Q: What does r2SCAN+rVV10 give for RuVTe₃ (P2₁/m)?
A: The site magnetic moment (max.) is 1.33 μB, the saturation magnetization is 0.00 T, the magnitude of the spin polarisation P at the Fermi energy is 0.00 % and the energy gain of the FM state over the most stable alternative spin configuration is -7 meV per magnetic atom.

Q: What does r2SCAN meta-GGA give for KYO₂ (R-3m)?
A: The atomic volume is 16.0 Å³/atom.